Formula  Space group  Case  Method  Remark  Result
wurtzite aluminum nitride  P63mc, hexagonal  nearest-neighbor B_Al–Sc_Al pair, lowest formation energy configuration for each q  r2SCAN meta-GGA  not checked against measurements  transition level above valence band (0/-1) 4.87 eV; pressure coefficient of the transition level's height above the valence band (0/-1) 13 meV/GPa; pressure coefficient of the transition level's depth below the conduction band (0/-1) 29 meV/GPa
Mg3CdTe4  P-43m  Ag on Cd's site, an ordered alloy  DD-RSH-CAM  spin-orbit coupling matters here, and is left out; a charge may not be stable; less sure for a partly filled d or f shell; a lower state may be missing; this method missed its lab check  transition level above valence band (0/-1) 0.71 eV; transition level below conduction band (0/-1) 2.64 eV